First-principles data

| Compound | System | Method | Remark | Result |
|---|---|---|---|---|
| clean anatase TiO$_2$(101) surface | ordered monolayer of the amine C12H27N (R-NH2 → RNH2*, R = dodecyl) | rev-vdW-DF2 | not checked against measurements; a small difference, which magnifies errors | differential reaction energy per molecule from 2.58 to 3.45 molecules/nm² (negative = favorable) -1.9 eV; differential reaction energy per molecule from 3.45 to 5.17 molecules/nm² (negative = favorable) -1.9 eV |
| methyl-terminated amorphous SiO$_2$ with residual OH (2.8 Si-CH$_3$ and 1.4 OH per nm²), a model of SiOCH | inhibitor layer of trimethoxy(phenyl)silane (bound by SiPh(OMe)3 + H* → SiC8H11O2* + CH4O), 1.45 nm² supercell | optB88-vdW//r2SCAN+rVV10 | r2SCAN+rVV10 missed its lab check on layers' densities and losses; another form might fill its gaps; one patch of a glass that a learned potential made; the slab may have a lower form; this layer may not form | reaction energy per newly adsorbed molecule as the surface density rises from 0 to 0.7 molecules/nm² -0.93 eV; reaction energy per newly adsorbed molecule as the surface density rises from 0.7 to 1.4 molecules/nm² 0.25 eV |
| pristine Cu(111) | ordered monolayer of the carboxylic acid C7HF5O2 (R-COOH → RCOO* + ½ H2, R = pentafluorophenyl) | r2SCAN+rVV10 on rev-vdW-DF2 geometries | not checked against measurements; a small difference, which magnifies errors | differential reaction energy per molecule from 2.60 to 3.04 molecules/nm² (negative = favorable) -2.2 eV; differential reaction energy per molecule from 3.04 to 3.64 molecules/nm² (negative = favorable) -1.8 eV |
| bare W(110) | inhibitor layer of phenol (bound by phenol → C6H5O* + ½ H2), 1.48 nm² cell | RPBE//r2SCAN+rVV10 | r2SCAN+rVV10 missed its lab check on layers' densities and losses; its electronic state is in doubt | reaction energy per newly adsorbed molecule as the surface density rises from 2.7 to 3.4 molecules/nm² 0.26 eV |
| amorphous Al$_2$O$_3$ with 7.2×10¹⁴ OH/cm² | inhibitor layer of (tert-butyl)(dimethylamino)dimethylsilane (bound by SiMe2(tBu)(NMe2) + H* → SiC6H15* + C2H7N), 1.11 nm² supercell | HSE06-D3(BJ)//r2SCAN+rVV10 | r2SCAN+rVV10 missed its lab check on layers' densities and losses; one patch of a glass that a learned potential made; the slab has a lower form; this layer may not form | reaction energy per newly adsorbed molecule as the surface density rises from 0 to 0.9 molecules/nm² -1.39 eV; reaction energy per newly adsorbed molecule as the surface density rises from 0.9 to 1.8 molecules/nm² -1.29 eV; reaction energy per newly adsorbed molecule as the surface density rises from 1.8 to 2.7 molecules/nm² -0.11 eV |
| amorphous HfO$_2$ with 6.7×10¹⁴ OH/cm² | inhibitor layer of hexafluoroacetylacetone (enol) (bound by Hhfac + OH* → C5HO2F6* + H2O), 1.19 nm² supercell | optB88-vdW//r2SCAN+rVV10 | r2SCAN+rVV10 missed its lab check on layers' densities and losses; one patch of a glass that a learned potential made | reaction energy per newly adsorbed molecule as the surface density rises from 0 to 0.8 molecules/nm² -0.91 eV; reaction energy per newly adsorbed molecule as the surface density rises from 0.8 to 1.7 molecules/nm² -1.05 eV; reaction energy per newly adsorbed molecule as the surface density rises from 1.7 to 2.5 molecules/nm² -0.84 eV; reaction energy per newly adsorbed molecule as the surface density rises from 2.5 to 3.3 molecules/nm² 0.28 eV |
| bare Co(0001) | ordered monolayer of the amine C18H39N (R-NH2 → RNH2*, R = octadecyl) | optB88-vdW on rev-vdW-DF2 geometries | not checked against measurements; a small difference, which magnifies errors | differential reaction energy per molecule from 3.81 to 4.76 molecules/nm² (negative = favorable) -2.8 eV; differential reaction energy per molecule from 4.76 to 5.44 molecules/nm² (negative = favorable) -2.5 eV |
| bare wurtzite ZnO(10-10) | ordered monolayer of the thiol C10H5F17S (R-SH → RS* + H*, R = 1H,1H,2H,2H-perfluorodecyl, H* on a surface anion) | optB88-vdW on rev-vdW-DF2 geometries | not checked against measurements; a small difference, which magnifies errors | differential reaction energy per molecule from 1.99 to 2.39 molecules/nm² (negative = favorable) -3.2 eV; differential reaction energy per molecule from 2.39 to 2.98 molecules/nm² (negative = favorable) -3.0 eV |
| bare Mo(110) | inhibitor layer of 1-hexyne (bound by BuCCH → C6H9* + ½ H2), 1.54 nm² cell | optB88-vdW//r2SCAN+rVV10 | r2SCAN+rVV10 missed its lab check on layers' densities and losses | reaction energy per newly adsorbed molecule as the surface density rises from 3.9 to 4.6 molecules/nm² -2.78 eV; reaction energy per newly adsorbed molecule as the surface density rises from 4.6 to 5.2 molecules/nm² -1.97 eV; reaction energy per newly adsorbed molecule as the surface density rises from 5.2 to 5.9 molecules/nm² -2.06 eV; reaction energy per newly adsorbed molecule as the surface density rises from 5.9 to 6.5 molecules/nm² -0.23 eV |
| bare Ru(0001) surface | inhibitor layer of butyl(dimethylamino)dimethylsilane (bound by SiMe2(nBu)(NMe2) → SiC8H20N* + ½ H2), 1.57 nm² supercell | optB88-vdW//r2SCAN+rVV10 | r2SCAN+rVV10 missed its lab check on layers' densities and losses | reaction energy per newly adsorbed molecule as the surface density rises from 0 to 0.6 molecules/nm² -1.58 eV; reaction energy per newly adsorbed molecule as the surface density rises from 0.6 to 1.3 molecules/nm² -1.42 eV; reaction energy per newly adsorbed molecule as the surface density rises from 1.3 to 1.9 molecules/nm² -0.85 eV; reaction energy per newly adsorbed molecule as the surface density rises from 1.9 to 2.5 molecules/nm² 0.03 eV |
| β-Si3N4(0001) with 6.0 OH and 6.0 NH per nm² | ordered monolayer of the silanetriol C2H8O3Si (O-H* + R-Si(OH)3 → O-Si(OH)2R* + H2O, R = ethyl) | r2SCAN+rVV10 on rev-vdW-DF2 geometries | not checked against measurements; the silanes aren't cross-linked; a small difference, which magnifies errors | differential reaction energy per molecule from 2.00 to 4.00 molecules/nm² (negative = favorable) -0.6 eV |
| bare TiN(100) | inhibitor layer of dichlorodimethylsilane (bound by SiMe2Cl2 → SiC2H6Cl* + Cl*), 1.78 nm² cell | RPBE//r2SCAN+rVV10 | r2SCAN+rVV10 missed its lab check on layers' densities and losses; its electronic state is in doubt | reaction energy per newly adsorbed molecule as the surface density rises from 0 to 0.6 molecules/nm² -0.01 eV; reaction energy per newly adsorbed molecule as the surface density rises from 0.6 to 1.1 molecules/nm² 0.17 eV; reaction energy per newly adsorbed molecule as the surface density rises from 1.1 to 1.7 molecules/nm² 0.35 eV; reaction energy per newly adsorbed molecule as the surface density rises from 1.7 to 2.2 molecules/nm² 2.09 eV |